DFT results

| formula | space group | case | theory | volume [Å³/atom] |
|---|---|---|---|---|
| Ni2AuPb | Fm-3m | - | r2SCAN meta-GGA | 15.3 |
| Cs2CaZnAs2 | P-4m2 | - | HISS | 32.4 |
| BaCuTe2 | I-4m2 | - | r2SCAN meta-GGA | 30.5 |
| BiSbAs₂ | R3m | ε_[1-100] = +1%, uniaxial | rVV10 | 30.1 |
| CTe | P2₁3 | - | vdW-DF3-opt2 | 19.7 |
| Cu₅Ge | R32 | - | r2SCAN meta-GGA | 12.0 |
| half-Heusler TiPtGe | - | +3% isotropic strain within the (110) plane | optB86b-vdW | 18.3 |
| Ti₂CGe MAX phase | P6₃/mmc | - | r2SCAN meta-GGA | 13.3 |
| B2 RhAl | Pm-3m | - | r²SCAN+SOC | 13.2 |
| K₃P | P6₃/mmc | - | DFT (PBEsol) | 34.3 |
| InAl₂P₃ | Imm2 | - | DFT (PBEsol) | 21.9 |
| SrN₆ | Fddd | at 7.5 GPa | r2SCAN meta-GGA | 13.0 |
| W₈Hg | I4/mmm | - | GFN1-xTB (tight binding) | 17.1 |
| InAl3P4 | P-43m | - | GFN1-xTB (tight binding) | 22.7 |
| Cs₂CaCl₂I₂ | I4/mmm | - | r2SCAN meta-GGA | 41.2 |
| Cs₂Rb₂Mg₃CdP₄ | Fmm2 | - | DFT (PBEsol) | 27.4 |
| NbCuNi₆ | Cmmm | - | r²SCAN+SOC | 11.4 |
| MgSe | I-4m2 | - | HSE06 hybrid DFT | 26.4 |
| Mg2Al2S3Te2 | P-3m1 | at 3 GPa | rVV10 | 23.1 |
| WNbS₂Se₂ | P-6m2 | - | DFT-LDA | 18.9 |
| Co₄ZrTaSi₄ | Cmmm | -0.8% isotropic strain within the (001) plane | MS-B86bl | 12.7 |
| SrS₄ | P2/m | - | r²SCAN+rVV10 | 24.3 |
| Mg₃AuGa₃Ge₂ | P-62m | - | MACE-MPA-0 (machine-learned potential) | 18.9 |
| TiMo2Si2C5 | R3m | +1% biaxial strain in the (0001) plane | PET-OMAD-S (machine-learned potential) | 11.8 |